DFT results

| Crystal | System | Method | Remark | Log10 of the net rate per site in s⁻¹, ignoring competing reactions (150 °C) | Log10 of the net rate per site in s⁻¹, ignoring competing reactions (250 °C) | Log10 of the net rate per site in s⁻¹, ignoring competing reactions (350 °C) |
|---|---|---|---|---|---|---|
| methylated amorphous SiO2 with 2.8 Si-CH3/nm² and 1.4 OH/nm² (model of SiOCH) | reaction O-H* + Ru(EtCp)(NC4H4) → O-Ru(EtCp)* + pyrrole (Ru(EtCp)(NC4H4) = (ethylcyclopentadienyl)(pyrrolyl)ruthenium) at a full inhibitor layer of (dimethylamino)trimethylsilane (bound by SiMe3(NMe2) + H* → SiC3H9* + C2H7N; 0.7 per nm²), lateral cell area 1.45 nm², under 10 Pa of gas | transition-state theory on rev-vdW-DF2//r2SCAN+rVV10 | not checked against measurements; from a constrained structure, not a true saddle; one patch of a glass that a learned potential made; the slab may have a lower form; the true top may be higher; with estimated vibrations | -14.6 | -11.2 | -8.9 |